uranium calcium oxide (UCaO4) (space group R-3m, rhombohedral), neutral F interstitial (F_i), 24-atom cell
functional: PBEsol+SOC
remark: doubtful: the moment doesn't fit the electron count, so bands are partly filled on this k-mesh
total magnetic moment per cell: 0.830 μ_B
largest local spin magnetic moment μ_spin: 0.137 μ_B
maximum absolute m_orb over all atomic sites: 0.010 μ_B

iron tungsten boride (Fe3WB4) (space group Pc, monoclinic)
functional: MACE-MPA-0 (machine-learned potential)
mean atomic volume: 8.6 Å^3/atom